Crystal, Space group, Case, Theory, Result
HfNiB2, Cmcm, compare: mixture, RPBE against the same mixture relaxed again, ΔE_RPBE vs. competing-phase mixture 55 meV atom⁻¹
B1 Eu1 O3, P2_1/m, -, r2SCAN, B_0 110 GPa